Calculated properties

[ωB97M-V//ωB97X-D3(BJ)] gas-phase dissociative electron attachment e⁻ + Mg(OEt)2 → Mg(OEt) + OEt⁻ (remark: not checked against measurements): thermodynamic energy threshold E_thr at 0 K = 2.48 eV
[r2SCAN-D4//ωB97X-D3(BJ)] gas-phase dissociative ionization e⁻ + AlH(NMe3) → Al(NMe3)⁺ + H + 2 e⁻ (remark: not checked against measurements): thermodynamic energy threshold E_thr at 0 K = 7.80 eV
[B2GP-PLYP-D3(BJ)//ωB97X-D3(BJ)] dissociative electron attachment to gas-phase CoO(OH) forming OH⁻ and CoO (remark: not checked against measurements; spin-contaminated): thermodynamic energy threshold E_thr at 0 K = 2.83 eV
[ωB97M-V//ωB97X-D3(BJ)] gas-phase dissociative electron attachment e⁻ + iPrOH → CH3CHOH⁻ + CH3, parent molecule: isopropanol (remark: not checked against measurements): thermodynamic energy threshold E_thr at 0 K = 3.95 eV